First-principles data

HSE06 predicts that monoclinic MgS2Se4Zn5 (No. 8) (-1.5% uniaxial strain along [001]) has a calculated Eg^dir of 2.793 eV.